Calculated properties

bare Au(111), ordered monolayer of the carboxylic acid C19H38O2 (R-COOH → RCOO* + ½ H2, R = octadecyl), 5.49 molecules per nm², 2 per cell by rev-vdW-DF2 (remark: without the herringbone reconstruction) -> gauche defect count of the molecular tails 0 per cell, mean count of surface attachment bonds 2 per molecule, average O–Au bond length (molecule–surface) 2.23 Å
bare Cu(111), ordered monolayer of the phosphonic acid C12H24F3O3P (R-PO(OH)2 → RPO3H* + ½ H2, R = 12,12,12-trifluorododecyl), 3.64 molecules per nm², 1 per cell by rev-vdW-DF2 -> gauche defect count of the molecular tails 0 per cell, mean count of surface attachment bonds 3 per molecule, average O–Cu bond length (molecule–surface) 2.16 Å
α-cristobalite SiO₂(101) slab with a single-silanol surface coverage of 4.9 per nm², ordered monolayer of the silanetriol C11H26O3Si (O-H* + R-Si(OH)3 → O-Si(OH)2R* + H2O, R = undecyl), 4.9 molecules per nm², 2 per cell by rev-vdW-DF2 (remark: the silanes aren't cross-linked) -> gauche defect count of the molecular tails 0 per cell, mean count of surface attachment bonds 1 per molecule, average Si–O bond length (molecule–surface) 1.67 Å
pristine Co(0001), ordered monolayer of the sulfonic acid C18H38O3S (R-SO3H → RSO3* + ½ H2, R = octadecyl), 3.81 molecules per nm², 1 per cell by rev-vdW-DF2 -> gauche defect count of the molecular tails 0 per cell, mean count of surface attachment bonds 2 per molecule, average O–Co bond length (molecule–surface) 1.99 Å
clean (100) facet of TiN, ordered monolayer of the thiol C8H18S (R-SH → RS* + ½ H2, R = octyl), 3.74 molecules per nm², 1 per cell by rev-vdW-DF2 -> gauche defect count of the molecular tails 0 per cell, mean count of surface attachment bonds 1 per molecule, molecule–substrate bond length d(S–Ti) 2.40 Å
clean (111) facet of Cu₂O, ordered monolayer of the phosphonic acid C11H23O3P (R-PO(OH)2 → RPO3H* + H*, R = undec-10-enyl, H* on a surface anion), 4.84 molecules per nm², 3 per cell by rev-vdW-DF2 (remark: a non-stoichiometric surface may be more stable; not every molecule is bonded to the surface; protons moved, so the layer isn't quite the equation's product; includes a rearrangement of the surface) -> gauche defect count of the molecular tails 0 per cell, mean count of surface attachment bonds 0.67 per molecule, average O–Cu bond length (molecule–surface) 1.89 Å
pristine Pt(111), ordered monolayer of the thiol C18H38S (R-SH → RS* + ½ H2, R = octadecyl), 5 molecules per nm², 1 per cell by rev-vdW-DF2 -> gauche defect count of the molecular tails 0 per cell, mean count of surface attachment bonds 3 per molecule, average S–Pt bond length (molecule–surface) 2.51 Å
pristine m-ZrO₂(1̄11), ordered monolayer of the phosphonic acid C18H39O3P (R-PO(OH)2 → RPO3H* + H*, R = octadecyl, H* on a surface anion), 2.25 molecules per nm², 1 per cell by rev-vdW-DF2 (remark: protons moved, so the layer isn't quite the equation's product) -> gauche defect count of the molecular tails 0 per cell, mean count of surface attachment bonds 3 per molecule, average O–Zr bond length (molecule–surface) 2.18 Å
bare Ir(111), ordered monolayer of the phosphonic acid C12H27O3P (R-PO(OH)2 → RPO3H* + ½ H2, R = dodecyl), 3.93 molecules per nm², 1 per cell by rev-vdW-DF2 -> gauche defect count of the molecular tails 0 per cell, mean count of surface attachment bonds 2 per molecule, average O–Ir bond length (molecule–surface) 2.16 Å
pristine m-WO₃(001), ordered monolayer of the phosphonic acid C10H6F17O3P (R-PO(OH)2 → RPO3H* + H*, R = 1H,1H,2H,2H-perfluorodecyl, H* on a surface anion), 3.69 molecules per nm², 2 per cell by rev-vdW-DF2 (remark: protons moved, so the layer isn't quite the equation's product) -> gauche defect count of the molecular tails 0 per cell, mean count of surface attachment bonds 1 per molecule, average O–W bond length (molecule–surface) 2.17 Å
pristine W(110), ordered monolayer of the alkyne C6H10 (R-C≡CH → RCC* + ½ H2, R = butyl), 4.72 molecules per nm², 1 per cell by rev-vdW-DF2 -> gauche defect count of the molecular tails 0 per cell, mean count of surface attachment bonds 6 per molecule, average C–W bond length (molecule–surface) 2.23 Å
TiO₂ (anatase, (101) surface, no adsorbates), ordered monolayer of the phosphonic acid C4H11O3P (R-PO(OH)2 → RPO3H* + H*, R = butyl, H* on a surface anion), 2.58 molecules per nm², 1 per cell by rev-vdW-DF2 -> gauche defect count of the molecular tails 0 per cell, mean count of surface attachment bonds 2 per molecule, average O–Ti bond length (molecule–surface) 2.04 Å